Calculated properties

monoclinic ZrO2 in P21/c, F on O's site next to Hf on Zr's site, charge 0, spin 1/2, on the O site with 3 Zr at a mean 2.09 Å, about C1 symmetry, nucleus: Zr with 7 O at 2.09 to 2.28 Å, 3.37 Å from the atom with the most spin by r2SCAN on HSE06 geometries → net spin on the atom (in its Voronoi cell) 0.117 electrons
thermal ALD of Ti$_5$Si$_3$ on Si/Ti-terminated Ti$_5$Si$_3$(0001) from Ti(N(CH$_3$)$_2$)4, then SiH$_3$N(CH$_3$)$_2$, doses: 10 Pa for 2 s then 100 Pa for 10 s, with 5 s purges by a mean-field microkinetic model on RPBE//rev-vdW-DF2 (worse than guessing on published processes) (remark: this model missed its lab check; the model has no sink for the precursor's carbon, so any that stays limits growth; no growth of Ti5Si3; that may be false, as this functional puts deposition too far uphill) → net Si growth per cycle (200 °C) 0.00 atoms/nm², net Ti growth per cycle (200 °C) 0.00 atoms/nm²
clean iridium (111) surface, ordered monolayer of the thiol C6H6S (R-SH → RS* + ½ H2, R = phenyl), surface density 5.24 molecules per nm², 2 in each cell by optB88-vdW on rev-vdW-DF2 geometries (remark: this kind of calculation missed its lab check; such changes were mostly too negative; noisy by about 0.05 eV) → change in work function on coating -2.58 eV
alpha-quartz O$_2$Si, Sn-for-Si substitution next to the H interstitial (Sn$_{Si}$–H$_{i}$), lowest-energy structure taken separately for each charge by DFT (r2SCAN) (remark: not checked against measurements) → transition level above valence band (+1/0) 3.32 eV, pressure coefficient of the transition level's height above the valence band (+1/0) 124 meV/GPa, pressure coefficient of the transition level's depth below the conduction band (+1/0) -31 meV/GPa
Si-I, substitutional Au next to substitutional Sn (AuSi–SnSi), charge +1, spin 1, about C3v symmetry, nucleus: Au with 3 Si at 2.42 Å and 1 Sn at 2.70 Å, part of the defect and with the most spin by hybrid DFT (HSE06) (remark: the ground state is unsure) → net spin on the atom (in its Voronoi cell) 0.317 electrons, net s spin on the atom (in its PAW sphere) -0.005 electrons, net p spin on the atom (in its PAW sphere) 0.168 electrons, net d spin on the atom (in its PAW sphere) 0.046 electrons
amorphous In-Ga-Zn-O (In:Ga:Zn = 2:3:1), Ga atom (bonded to 4 O; 3.10 Å from the defect) at interstitial H (charge +1; as a hydroxyl; nearest metals In at 2.5 Å, In at 2.6 Å, In at 2.8 Å, In at 2.9 Å and Ga at 3.1 Å) by LAK on r2SCAN geometries (remark: such values missed their lab check; a learned potential made the glass) → quadrupole coupling C_Q of ⁷¹Ga 15.7 MHz
a shorted capacitor of polar (Pca21) Hf0.5Zr0.5O2 (001) between O-ended IrO2(100) electrodes, 8 cation planes thick, ordered alloy, rutile IrO2 strained to fit the film, abrupt single-domain model, polarization counted from cubic fluorite, with 1/2 O added and 1/2 H added for each outermost cation at its top interface, polarized away from the top interface by spin-polarized r2SCAN+rVV10 on geometries relaxed without spin (remark: the same calculation in HSE06 missed its lab check) → electron barrier (interface that the polarization points away from) 3.82 eV, electron barrier (interface that the polarization points toward) 1.63 eV, hole barrier (interface that the polarization points away from) 0.80 eV, hole barrier (interface that the polarization points toward) 2.99 eV
Si$_{0.5}$Ge$_{0.5}$(100) decorated with OH on each dimer's Si atom and H on its Ge atom, zigzag along the row, band of the torsion of OH bonded to Si (2 modes per cell) at the reacting site after the step O-H* + MoO2Cl2 → O-MoO2Cl* + HCl, cell area 1.2 nm² by r2SCAN+rVV10 (remark: not checked against measurements; one random arrangement of the alloy; the product may have lower forms) → infrared intensity (per cell, field normal to the surface) 1.4 km/mol
HfCp(NMe2)3 adsorbed on a free monolayer of WS2, adsorbed without dissociation, 0.72/nm² by r2SCAN+rVV10 → net Bader charge on the adsorbate 0.03 e, vacuum level shift on adsorption -0.19 eV
4H-CSi, Ga-for-Si substitution next to a Mg-for-Si substitution (GaSi–MgSi), 4H polytype, charge 0, spin 3/2, on the hexagonal site of Si and the quasi-cubic site of Si, about Cs symmetry, nucleus: C with 3 Si at 1.86 Å and 1 Mg at 2.17 Å, 3.34 Å from the atom with the most spin by r2SCAN on HSE06 geometries → net spin on the atom (in its Voronoi cell) 0.356 electrons
β-Si$_3$N$_4$(0001) surface terminated with 6.0 NH$_2$ and 6.0 NH per nm², band of the antisymmetric deformation of CH3 bonded to N (4 modes per cell) at the reacting site after the step N-Hf(NH2)(NMe2)2* + NH3 → N-Hf(NH2)2(NMe2)* + HNMe2 (earlier: Hf(NMe2)4 binds at N-H and loses NMe2 as HNMe2, then NH3 replaces the grafted group's NMe2 with NH2, releasing HNMe2), cell area 1.5 nm² by DFT-PBEsol (remark: not checked against measurements; another conformer than in r2SCAN+rVV10; the product may have lower forms) → infrared intensity (per cell, field normal to the surface) 5.9 km/mol
amorphous In-Ga oxide (In:Ga = 1:2), O atom (neighbours Ga at 1.85 Å (which has 4 O), Ga at 1.90 Å (5 O), In at 2.11 Å (5 O); 2.6 Å from the defect) at an O vacancy (charge +2; the missing O was bonded to 3 Ga; nearest metals Ga at 1.8 Å, Ga at 2.1 Å, Ga at 2.8 Å, In at 3.1 Å and Ga at 3.5 Å), 1 eV broadening, energy scale calibrated to ZnO's measured peak by r2SCAN with a full core hole (remark: such values missed their lab check; a learned potential made the glass) → onset of the O K-edge absorption (where the cross-section reaches 0.25 Mb) 532.71 eV, centroid of the O K-edge absorption (over 528 to 548 eV) 538.98 eV, peak energy of the O K-edge absorption (1st of 2 peaks) 534.6 eV, peak energy of the O K-edge absorption (2nd of 2 peaks) 541.2 eV